Simulation summary

Task: estimate the BEEF-vdW on rev-vdW-DF2 geometries result for an ordered monolayer of the thiol C6HF5S (R-SH → RS* + ½ H2, R = pentafluorophenyl) on bare (110) surface of RuAl (remark: not checked against measurements; r2SCAN+rVV10's magnetism here may be an artefact; a small difference, which magnifies errors; at one density or more, a packing with broken molecules is lower, so the layer may not last).
Answer: ΔE_rxn per additional molecule for a coverage change from 2.66 to 3.19 nm⁻² (exothermic if negative) -1.6 eV and ΔE_rxn per additional molecule for a coverage change from 3.19 to 3.99 nm⁻² (exothermic if negative) -1.5 eV

Task: estimate the rev-vdW-DF2 result for an ordered monolayer of the thiol C7H8S (R-SH → RS* + H*, R = benzyl, H* on a surface anion) on pristine (001) facet of monoclinic-phase HfO2 (remark: not checked against measurements; the surface may rebuild to a lower form; a small difference, which magnifies errors; at one density or more, includes a rearrangement of the surface).
Answer: ΔE_rxn per additional molecule for a coverage change from 2.53 to 3.79 nm⁻² (exothermic if negative) -1.5 eV

Q: What does rev-vdW-DF2 give for an ordered monolayer of the thiol C7H8S (R-SH → RS* + ½ H2, R = benzyl) on Rh(111) (clean surface) (remark: not checked against measurements; a small difference, which magnifies errors)?
A: The ΔE_rxn per additional molecule for a coverage change from 3.22 to 4.02 nm⁻² (exothermic if negative) is -2.2 eV and the ΔE_rxn per additional molecule for a coverage change from 4.02 to 4.60 nm⁻² (exothermic if negative) is -0.9 eV.

Task: estimate the optB88-vdW on rev-vdW-DF2 geometries result for an ordered monolayer of the aminosilane C15H35NSi (O-H* + R-SiMe2(NMe2) → O-SiMe2R* + HNMe2, R = undecyl) on 4H-SiC(0001) slab whose top Si atoms each carry one OH (remark: not checked against measurements; on the hexagonally stacked one of this polytype's two terraces; a small difference, which magnifies errors; at one density or more, the reference surface relaxed to a lower form).
Answer: ΔE_rxn per additional molecule for a coverage change from 2.44 to 3.05 nm⁻² (exothermic if negative) -1.3 eV

Task: estimate the r2SCAN+rVV10 on rev-vdW-DF2 geometries result for an ordered monolayer of the phosphonic acid C6H7O3P (R-PO(OH)2 → RPO3* + H2, R = phenyl) on Pt(111) (clean surface) (remark: not checked against measurements; a small difference, which magnifies errors).
Answer: ΔE_rxn per additional molecule for a coverage change from 3.75 to 4.28 nm⁻² (exothermic if negative) -1.1 eV and ΔE_rxn per additional molecule for a coverage change from 4.28 to 5.00 nm⁻² (exothermic if negative) -0.6 eV

Q: What does r2SCAN+rVV10 on rev-vdW-DF2 geometries give for an ordered monolayer of the thiol C6HF5S (R-SH → RS* + H*, R = pentafluorophenyl, H* on a surface anion) on bare (10-10) surface of AlN (remark: not checked against measurements; a small difference, which magnifies errors)?
A: The ΔE_rxn per additional molecule for a coverage change from 2.59 to 3.24 nm⁻² (exothermic if negative) is -4.0 eV and the ΔE_rxn per additional molecule for a coverage change from 3.24 to 4.32 nm⁻² (exothermic if negative) is -2.0 eV.

Task: estimate the optB88-vdW on rev-vdW-DF2 geometries result for an ordered monolayer of the carboxylic acid C12H24O2 (R-COOH → RCOO* + H*, R = undecyl, H* on a surface anion) on unpassivated (110) face of rutile-structured SnO2 (remark: not checked against measurements; sensitive to the slab's thickness; a small difference, which magnifies errors; at one density or more, not every molecule is bonded to the surface; at one density or more, protons moved, so the layer isn't quite the equation's product).
Answer: ΔE_rxn per additional molecule for a coverage change from 3.11 to 4.66 nm⁻² (exothermic if negative) -2.2 eV

Task: estimate the BEEF-vdW on rev-vdW-DF2 geometries result for an ordered monolayer of the alkyne C6H10 (R-C≡CH → RCC* + ½ H2, R = butyl) on bare (110) surface of NiAl (remark: not checked against measurements; a small difference, which magnifies errors).
Answer: ΔE_rxn per additional molecule for a coverage change from 3.46 to 4.33 nm⁻² (exothermic if negative) -1.5 eV

Q: What does BEEF-vdW on rev-vdW-DF2 geometries give for an ordered monolayer of the alkyne C8H6 (R-C≡CH → RCC* + ½ H2, R = phenyl) on Ni(111) (clean surface) (remark: not checked against measurements; a small difference, which magnifies errors)?
A: The ΔE_rxn per additional molecule for a coverage change from 3.21 to 3.85 nm⁻² (exothermic if negative) is -1.8 eV and the ΔE_rxn per additional molecule for a coverage change from 3.85 to 4.81 nm⁻² (exothermic if negative) is -0.7 eV.

Task: estimate the r2SCAN+rVV10 on rev-vdW-DF2 geometries result for an ordered monolayer of the aminosilane C12H29NSi (O-H* + R-SiMe2(NMe2) → O-SiMe2R* + HNMe2, R = octyl) on Si(111), with one OH on each top Si atom (remark: not checked against measurements; a small difference, which magnifies errors; at one density or more, includes a rearrangement of the surface).
Answer: ΔE_rxn per additional molecule for a coverage change from 2.61 to 3.13 nm⁻² (exothermic if negative) 0.7 eV

Q: What does BEEF-vdW on rev-vdW-DF2 geometries give for an ordered monolayer of the carboxylic acid C9H18O2 (R-COOH → RCOO* + ½ H2, R = octyl) on Ti(0001) (clean surface) (remark: not checked against measurements; r2SCAN+rVV10's magnetism here may be an artefact; a small difference, which magnifies errors; at one density or more, a carboxylate has bent over, and binds through its carbon too; at one density or more, without spin, though the layer may be magnetic)?
A: The ΔE_rxn per additional molecule for a coverage change from 3.85 to 4.49 nm⁻² (exothermic if negative) is -4.2 eV and the ΔE_rxn per additional molecule for a coverage change from 4.49 to 5.39 nm⁻² (exothermic if negative) is -1.6 eV.

Q: What does BEEF-vdW on rev-vdW-DF2 geometries give for an ordered monolayer of the amine C6H7N (R-NH2 → RNH2*, R = phenyl) on Mo(110) (clean surface) (remark: not checked against measurements; a small difference, which magnifies errors; at one density or more, a ring has leant over, and binds through its carbons)?
A: The ΔE_rxn per additional molecule for a coverage change from 3.58 to 4.09 nm⁻² (exothermic if negative) is -1.5 eV.